[r2SCAN+rVV10//rev-vdW-DF2] reaction RhH(CO)4* + O* → RhH(CO)3* + CO2* on Rh(111) precovered with 10.2 O per nm², 1.57 nm² surface supercell (remark: the same calculation in rev-vdW-DF2 missed its lab check on clean surfaces' barriers; the barrier may be too high, as the path starts above the reactants' lowest state; the slab's lower magnetic state isn't used; the clean surface's cell may differ in width; the clean surface's value is doubtful): energy of the transition state less that on the clean surface, both relative to the gas = 3.30 eV